First-principles data

α-cristobalite SiO₂(101) slab with a surface concentration of 4.9 F atoms per nm², etch step (*O)2SiF2 + HF(g) + H2O(g) → (*O)SiF3 + *OH + H2O(g) (HF breaking the Si-O back bond, with H2O as the proton's relay; once the site has reacted with 1 HF), cell area 1.63 nm² by transition-state theory on HSE06-D3(BJ)//r²SCAN+rVV10 (remark: r2SCAN+rVV10 missed its lab check on barriers) => log10 of the rate constant (s⁻¹) from the adsorbed state at 25 °C -1.4, log10 of the rate constant (s⁻¹) from the adsorbed state at 250 °C 3.6, log10 of the rate constant (s⁻¹) from the adsorbed state at 600 °C 6.2
wurtzite zinc(II) oxide, copper-vacancy pair (Cu_Zn–V_O), lowest-energy structure taken separately for each charge by HSEsol (remark: not checked against measurements) => lowest diagonal component of the elastic dipole tensor in its principal axes, for charge state +2 and a Fermi level at the valence band edge (positive if it swells the crystal) 8.4 eV, intermediate principal value of the force dipole tensor (elastic dipole, positive for dilation of the crystal) in the +2 charge state, EF at the valence band top 14.1 eV, largest principal elastic dipole component, q = +2, Fermi level referenced to and set at the VBM (positive sign for lattice dilation) 15.9 eV
hafnon (hafnium orthosilicate), chlorine interstitial defect (Clᵢ) by DD-RSH-CAM (remark: this charge state isn't settled) => minimum Cl–O interatomic distance in charge state +5 1.43 Å, minimum Cl–O interatomic distance in charge state +4 1.47 Å, minimum Cl–O interatomic distance in charge state +1 1.78 Å, minimum Cl–O interatomic distance in charge state 0 2.10 Å, minimum Cl–Si interatomic distance in charge state -1 2.24 Å
gas-phase dissociation Rh(acac)2 → Rh(acac) + acac, acac: acetylacetonato by ωB97M-V//ωB97X-D3(BJ) (remark: not checked against measurements; a ground state's spin is unsure; spin-contaminated) => ΔE_diss(0 K) 3.94 eV